{"compound": "surface reaction cyclo[C(CH2CH3)(SiH)CHCHCHCH]* → cyclo[C(CH2CH3)(Si)CHCHCHCH]* + H* on a δ-Ni2Si(100) surface terminated by Ni (axes chosen so that b < a < c)", "method": "RPBE//rev-vdW-DF2", "remark": "not checked against measurements", "reaction energy for separately adsorbed reactants and products [eV]": -0.21}